Computed values

| crystal | symmetry | system | method | result |
|---|---|---|---|---|
| FeTl₃ | P4₂/mnm | - | r2SCAN meta-GGA | volume 25.0 Å³/atom |
| Sc5In3N8 | R-3m | - | r2SCAN meta-GGA | formation energy per atom -1.32 eV/atom |
| Ca₂HgSSe₂ | Cmc2₁ | - | PET-MAD-S 1.6 (machine-learned potential) | B_0 42 GPa |
| CaMg3Se4 | Cm | -3.6% uniaxial strain along [010], other dimensions held | r2SCAN meta-GGA | mean nearest-neighbour distance 2.570 Å; shortest Mg nearest-neighbour distance 2.518 Å; first-shell Mg bond distance (max.) 2.628 Å |